(101) surface of α-cristobalite SiO2 with 4.9 Q³ silanols/nm², band of the torsion of OH bonded to Si (one mode per cell) at the reacting site after the step O-H* + SiPh(OMe)3 → O-SiPh(OMe)2* + MeOH, cell covering 1.6 square nanometres
functional: r2SCAN+rVV10
remark: not checked against measurements; the product may have lower forms
surface-normal component of the infrared intensity per cell: 0.8 km/mol

hydroxylated monoclinic HfO2(-111), with 2.3 terminal OH and 2.3 bridging OH per nm², band of the bend of OH bonded to two Hf (the lower in wavenumber of 2 such; one mode per cell) at the reacting site before the step O-H* + AlMe3 → O-AlMe2* + CH4, 1.3 nm² cell
functional: rev-vdW-DF2
remark: not checked against measurements
surface-normal component of the infrared intensity per cell: 29 km/mol

a-InGaZnO4 (6.9 OH/nm²), band of the O-H stretch of hydrogen-bonded OH bonded to Ga (one mode per cell) at the reacting site after the step O-H* + O-AlMe2* → (O)2AlMe* + CH4 (earlier: AlMe3 monomer binds at O-H and loses Me as CH4), cell covering 1.2 square nanometres
functional: DFT-PBEsol
remark: not checked against measurements; one small patch, and a learned potential made the glass; another conformer than in r2SCAN+rVV10; the product may have lower forms; rough, from few k-points
IR band intensity per simulation cell (sum over both field directions parallel to the surface): 510 km/mol

clean W(110) surface, band of the Mo-O stretch of O bonded to Mo and W (mixed with the W-O stretch of O bonded to Mo and W; one mode per cell) at the reacting site before the step MoO2Cl* → MoO2* + Cl* (earlier: MoO2Cl2 dissociates at its bond to Cl), cell covering 1.1 square nanometres
functional: rev-vdW-DF2
remark: not checked against measurements; other bonds also changed, which the equation doesn't show
surface-normal component of the infrared intensity per cell: 2.5 km/mol

clean Mo(110) surface, band of the rock of CH2 bonded to C and Ru (mixed with the rock of CH3 bonded to C; the lower in wavenumber of 2 such; one mode per cell) at the reacting site after the step Ru(dmbd)(CO)3 → Ru(dmbd)(CO)2* + CO* (dmbd = 2,3-dimethylbutadiene), cell covering 1.1 square nanometres
functional: DFT-PBEsol
remark: not checked against measurements; the product may have lower forms
surface-normal component of the infrared intensity per cell: 1.5 km/mol

bare Ru(0001), band of the skeletal bend at N bonded to two C and two Ru (mixed with the rock of CH3 bonded to N; the higher in wavenumber of 2 such; one mode per cell) at the reacting site before the step SiMe3* → SiMe2* + Me* (earlier: SiMe3(NMe2) dissociates at its bond to NMe2), 1.0 nm² cell
functional: rev-vdW-DF2
remark: not checked against measurements
surface-normal component of the infrared intensity per cell: 0.0 km/mol

hydrogen-terminated silicon (100)-(2×1) with one hydrogen atom at each end of every dimer, band of the skeletal bend at C bonded to three C and N (mixed with the motion of the slab's own bonds; the lower in wavenumber of 2 such; 3 modes per cell) at the reacting site after the step Si-H* + Mo(NtBu)2(NMe2)2 → Si-Mo(NtBu)2(NMe2)* + HNMe2, cell covering 1.2 square nanometres
functional: rev-vdW-DF2
remark: not checked against measurements; the product may have lower forms
surface-normal component of the infrared intensity per cell: 0.2 km/mol

amorphous Si3N4 surface terminated with 4.3 NH2 and 4.3 NH groups per nm², band of the Si-N stretch of NH2 bonded to Si (mixed with the motion of the slab's own bonds; 6 modes per cell), cell covering 1.2 square nanometres
functional: DFT-PBEsol
remark: not checked against measurements; one small patch, and a learned potential made the glass; rough, from few k-points
IR band intensity per simulation cell (sum over both field directions parallel to the surface): 450 km/mol